According to TASK, O interstitial near the amorphous Al2O3/amorphous InGa3Zn2O8 interface (host a-Al2O3, depth from interface 2: 2.9 Å, bonded neighbors: 4 Al at q = +2, 3 Al at q = -2) (remark: one site in one model; shallow levels aren't counted) has a stable charge state at the VBM of amorphous InGa3Zn2O8 of 0.00 e and a stable charge state at the CBM of amorphous InGa3Zn2O8 of -2 e.

According to TASK, near-interfacial V_O defect containing 2 added H atoms, a-HfO2 on a-InGa3Zn2O8 (a-HfO2 side of interface 1, d = 1.0 Å) (remark: one site in one model; shallow levels aren't counted; the passivant doesn't stay bonded at the defect; includes a wider rearrangement of the stack) has a stable charge state at the VBM of amorphous InGa3Zn2O8 of 4 e and a stable charge state at the CBM of amorphous InGa3Zn2O8 of 2 e.